- hexagonal gallium(III) nitride, F incorporated on the N sublattice next to a vacant Ga site: HSE06 hybrid DFT binding energy of the complex ((F_N-Va_Ga)[+2] formed from F_N[+2] + Va_Ga[0], energy released on pairing) 1.86 eV, binding energy of the complex ((F_N-Va_Ga)[+1] formed from F_N[+2] + Va_Ga[-1], energy released on pairing) 2.80 eV, binding energy of the complex ((F_N-Va_Ga)[0] formed from F_N[+2] + Va_Ga[-2], energy released on pairing) 3.54 eV, binding energy of the complex ((F_N-Va_Ga)[-1] formed from F_N[+2] + Va_Ga[-3], energy released on pairing) 4.23 eV
- 4H-silicon carbide, Sc incorporated on the Si sublattice next to a vacant Si site: HSE06 hybrid DFT (remark: Sc_Si–v_Si(-1) can rearrange into a lower defect; Sc_Si–v_Si can rearrange into a lower defect; v_Si can rearrange into a lower defect) binding energy of the complex ((Sc_Si-Va_Si)[-1] formed from Sc_Si[-1] + Va_Si[0], energy released on pairing) 0.25 eV
- monoclinic ordered Hf0.5Zr0.5O2 (space group Pc), Ga incorporated on the Hf sublattice next to Sc incorporated on the Hf sublattice, ordered alloy structure: PBE0 (remark: the host may rearrange around Ga_Hf–Sc_Hf(0)) binding energy of the complex ((Ga_Hf-Sc_Hf)[0] formed from Ga_Hf[0] + Sc_Hf[0], energy released on pairing) 0.89 eV
- wurtzite zinc(II) oxide (space group P63mc), Al incorporated on the Zn sublattice next to a vacant Zn site: HSE06 hybrid DFT binding energy of the complex ((Al_Zn-Va_Zn)[+1] formed from Al_Zn[+1] + Va_Zn[0], energy released on pairing) 0.46 eV, binding energy of the complex ((Al_Zn-Va_Zn)[0] formed from Al_Zn[+1] + Va_Zn[-1], energy released on pairing) 0.81 eV, binding energy of the complex ((Al_Zn-Va_Zn)[-1] formed from Al_Zn[+1] + Va_Zn[-2], energy released on pairing) 1.14 eV
- monoclinic hafnium dioxide (space group P21/c), Lu incorporated on the Hf sublattice next to Zr incorporated on the Hf sublattice: HSE06 hybrid DFT binding energy of the complex ((Lu_Hf-Zr_Hf)[+1] formed from Lu_Hf[+1] + Zr_Hf[0], energy released on pairing) 0.02 eV, binding energy of the complex ((Lu_Hf-Zr_Hf)[0] formed from Lu_Hf[0] + Zr_Hf[0], energy released on pairing) 0.00 eV, binding energy of the complex ((Lu_Hf-Zr_Hf)[-1] formed from Lu_Hf[-1] + Zr_Hf[0], energy released on pairing) 0.02 eV
- beta-gallia, C incorporated on the O sublattice next to N incorporated on the O sublattice: PBE0 (remark: C_O–N_O(+4) may not be converged; the host may rearrange around C_O–N_O(+4)) binding energy of the complex ((C_O-N_O)[+4] formed from C_O[+4] + N_O[0], energy released on pairing) 0.86 eV
- β-silicon nitride (space group P63/m), P incorporated on the Si sublattice next to Ti incorporated on the Si sublattice: r2SCAN meta-GGA binding energy of the complex ((P_Si-Ti_Si)[+1] formed from P_Si[+1] + Ti_Si[0], energy released on pairing) 0.19 eV, binding energy of the complex ((P_Si-Ti_Si)[0] formed from P_Si[+1] + Ti_Si[-1], energy released on pairing) 0.95 eV, binding energy of the complex ((P_Si-Ti_Si)[-2] formed from P_Si[-1] + Ti_Si[-1], energy released on pairing) 0.20 eV
- cubic yttrium(III) oxide (space group Ia-3), Ca incorporated on the Y sublattice next to a vacant Y site: HSE06 hybrid DFT (remark: the host may rearrange around Ca_Y–v_Y(-1)) binding energy of the complex ((Ca_Y-Va_Y)[-1] formed from Ca_Y[-1] + Va_Y[0], energy released on pairing) 0.35 eV